Calculated properties

## YBiO3 (Pnma), electrons
HSE06 + spin-orbit coupling results
highest power factor over relaxation time (300 K): 18 ×10¹⁰ W/(m K² s)
highest power factor over relaxation time (600 K): 32 ×10¹⁰ W/(m K² s)
highest power factor over relaxation time (900 K): 39 ×10¹⁰ W/(m K² s)

## AgZnNiF6 (C2/c)
r²SCAN+U results
mean on site force constant (Ag): 181 N/m
mean on site force constant (Zn): 182 N/m
mean on site force constant (Ni): 253 N/m
mean on site force constant (F): 107 N/m

## Sr2GeAsN (P21/m)
r²SCAN results
rms displacement along one axis at 298 K (Sr): 0.106 Å
rms displacement along one axis at 298 K (Ge): 0.096 Å
rms displacement along one axis at 298 K (As): 0.104 Å
rms displacement along one axis at 298 K (N): 0.106 Å

## rhombohedral double perovskite lanthanum nickel manganite
r²SCAN+U results
highest phonon frequency: 686 cm-1
mean phonon frequency: 324 cm-1
Debye temperature of the mean phonon frequency: 621 K
widest phonon gap: 35 cm-1
zero point energy: 60.2 meV/atom
isochoric specific heat at 298 K: 0.408 J/(g K)

## chalcopyrite CdSiAs2 (I-42d), electrons
r²SCAN + spin-orbit coupling results
Seebeck coefficient at 300 K (doping 1e+18 per cm³): -181 μV/K
Seebeck coefficient at 300 K (doping 1e+19 per cm³): -57 μV/K
Seebeck coefficient at 300 K (doping 1e+20 per cm³): -62 μV/K

## CoV2S4 (C2/m)
r²SCAN results
rms displacement at 298 K (S, a): 0.076 Å
rms displacement at 298 K (S, b): 0.075 Å
rms displacement at 298 K (S, c): 0.071 Å

## MnScWO6 (P42nm)
HSE results
electronic permittivity: 5.18
refractive index: 2.28
birefringence: 0.211
reflectance below the gap: 0.152
electronic polarisability: 14.1 Å³ per formula unit

## Ba3Al2S6 (C2/c), negative charge carriers (e⁻)
HSE06 + spin-orbit coupling results
Seebeck coefficient at 900 K (doping 1e+18 per cm³): -724 μV/K
Seebeck coefficient at 900 K (doping 1e+19 per cm³): -526 μV/K
Seebeck coefficient at 900 K (doping 1e+20 per cm³): -328 μV/K
Seebeck coefficient at 900 K (doping 1e+21 per cm³): -138 μV/K